DFT results

ordered ZnSe0.25S0.75 (space group No. 215), Co_i center, an ordered alloy
functional: r2SCAN with HSE06 band edges
remark: a lower state may be missing; less sure for a partly filled d or f shell; the host's gap may be too narrow
(+/2+) double donor level above the valence band: 0.62 eV
(+/2+) double donor level below the conduction band: 2.41 eV
(0/+) donor level above the valence band: 2.71 eV
(0/+) donor level below the conduction band: 0.32 eV

β-Ga2O3, Vac_O-Ca_Ga complex, on the Ga site with 6 O neighbours at a mean 2.00 Å and the O site with 3 Ga neighbours at a mean 1.87 Å, net spin 1 μB at charge 0 and 0 μB at charge -1, in a metastable form at charge 0
functional: DD-r2SCAN
remark: one charge is never the lowest (negative U); the host also self-traps holes; such barriers missed their lab check, and real ones can be far lower
classical thermal barrier for hole capture from the 1D configuration-coordinate model, starting charge state -1: 0.69 eV
hole capture barrier from Marcus theory (initial charge state -1): 0.38 eV

monoclinic HfO2 (space group No. 14), H_i-Ta_Hf complex, net spin 0 μB at charge 0 and 1 μB at charge -1
functional: HISS
remark: the host also self-traps holes; such values missed their lab check
E_em for hole capture at q = -1 (vertical, if radiative): 4.57 eV
vertical excitation energy from the VBM to the defect level, initial charge state 0: 6.52 eV

silicon vacancy near the interface between SiO2 and Si0.75Ge0.25(110) strained to the Si lattice, 8.5 Å into the Si0.75Ge0.25 from interface 2, at a site bonded to 1 Ge + 3 Si
functional: HSE
remark: one site in one model; a nearby site is lower; a lower state of another sort isn't counted; this method missed its lab check
vertical trap level above E_V of Si0.75Ge0.25, charge state 0 → -1: 0.75 eV
reorganisation energy released in charge state -1 after vertical charge transition from 0: 0.23 eV
vertical trap level above E_V of Si0.75Ge0.25, charge state -1 → 0: 0.31 eV
reorganisation energy released in charge state 0 after vertical charge transition from -1: 0.21 eV
mass-weighted structural difference between the equilibrium geometries in charge states 0 and -1: 4.2 amu^½ Å

amorphous In-Ga oxide (In:Ga = 3:1), O atom (bonded to 3 In and 1 Ga; 3.12 Å from the defect) at interstitial H (charge +1; as a hydroxyl; nearest metals In at 2.5 Å, In at 2.7 Å, In at 2.9 Å, In at 3.0 Å and In at 3.1 Å)
functional: HSE06 on r2SCAN geometries
remark: such values missed their lab check; a learned potential made the glass
NQCC C_Q for ¹⁷O: 1.70 MHz

freestanding MoSe2 monolayer with adsorbed SiH2Cl2, coverage 0.66 per nm², intact
functional: r2SCAN+rVV10
deformation energy of the surface: 0.00 eV
E_def(adsorbate): 0.00 eV
interaction energy of the deformed adsorbate and surface: -0.32 eV
ΔE_c,nl on adsorption (nonlocal dispersion term): -0.24 eV
change in zero-point energy upon adsorption: 0.01 eV
highest harmonic ν̃ of the adsorbate: 2274 cm⁻¹

oxygen vacancy with incorporated nitrogen near the interface between amorphous ZrO2 and the amorphous SiO2 beneath it, 1.2 Å into the amorphous ZrO2 from interface 1
functional: r²SCAN
remark: one site in one model; a metastable level in HSE06; the defect moves or rebonds away from this site; includes a wider rearrangement of the stack; the same calculation in HSE06 missed its lab check
defect level (+2/+1) above E_V of a-ZrO2: 1.66 eV
defect level (+1/0) above E_V of a-ZrO2: 1.64 eV

Rh (space group No. 225), in compression along [110], other stresses relaxed
functional: r²SCAN
remark: past the first instability in r2SCAN
minimum phonon frequency over q-points commensurate with a small supercell at a compressive strain of 12% (excluding acoustic modes at Γ, imaginary given as negative): -1.88 THz
minimum phonon frequency over q-points commensurate with a small supercell at a compressive strain of 17.3% (excluding acoustic modes at Γ, imaginary given as negative): -5.04 THz